Calculated properties

HfZrO4 in Pc, pair made of a silicon atom occupying a hafnium lattice site and a tungsten atom occupying a hafnium lattice site, polar orthorhombic phase, Hf and Zr in alternate (001) planes, charge -1, spin 3/2, about C1 symmetry, nucleus: Si with 4 O at 1.65 to 1.68 Å, part of the defect, 3.91 Å from the atom with the most spin / r²SCAN on HSE06 geometries / net spin on the atom (in its Voronoi cell): 0.002 electrons
monoclinic HfO2 in P21/c, Ca on Hf's site next to Si on Hf's site, charge -1, spin 1/2, about C1 symmetry, nucleus: Si with 5 O at 1.67 to 1.84 Å, part of the defect, 1.73 Å from the atom with the most spin / DD-PBE0 on HSE06 geometries (remark: this charge is never the stable one) / net spin on the atom (in its Voronoi cell): -0.004 electrons
4H-SiC, molybdenum atom occupying a silicon lattice site, 4H polytype, charge +1, spin 1/2, on the quasi-cubic site of Si, about Cs symmetry, nucleus: Si with 4 C at 1.87 to 1.90 Å, 3.08 Å from the atom with the most spin, mean of 2 alike / r²SCAN on HSE06 geometries / net spin on the atom (in its Voronoi cell): 0.015 electrons
diamond cubic Si in Fd-3m, Se on Si's site next to interstitial Ni, charge +1, spin 1/2, about Cs symmetry, nucleus: Si with 1 Ni at 2.31 Å, 3 Si at 2.34 to 2.36 Å and 1 Se at 2.68 Å, 4.21 Å from the atom with the most spin, mean of 2 alike / DD-PBE0 on HSE06 geometries (remark: probably depends on the cell's size) / net spin on the atom (in its Voronoi cell): 0.077 electrons
monoclinic ZrO2 in P21/c, Nb on Zr's site, charge 0, spin 1/2, about C1 symmetry, nucleus: Zr with 7 O at 2.05 to 2.28 Å, 3.43 Å from the atom with the most spin / PBEsol on HSE06 geometries / net spin on the atom (in its Voronoi cell): 0.014 electrons
cassiterite (SnO2), cadmium atom occupying a tin lattice site, charge 0, spin 1, about D2h symmetry, nucleus: Cd with 6 O at 2.12 to 2.15 Å, part of the defect, 2.15 Å from the atom with the most spin / DFT-HSE06 / net spin on the atom (in its Voronoi cell): 0.236 electrons / net s spin on the atom (in its PAW sphere): -0.038 electrons / net p spin on the atom (in its PAW sphere): -0.040 electrons / net d spin on the atom (in its PAW sphere): 0.300 electrons / net f spin on the atom (in its PAW sphere): -0.001 electrons